{"compound": "Zn8Se7S", "space_group": "F-43m", "system": "Li on Zn's site", "method": "derived from HSE06 and from a hydrogen-like model (on r2SCAN's band mass)", "distance of the dopant's acceptor level from the nearer band edge [eV]": 0.12}
{"compound": "Aurivillius-phase SrBi2Ta2O9", "space_group": "Cmc21, orthorhombic", "system": "Zr atom occupying a Ta lattice site", "method": "derived from HSE06, and from the study of a defect (r2SCAN, against HSE06's band edges)", "distance of the dopant's acceptor level from the nearer band edge [eV]": 0.80}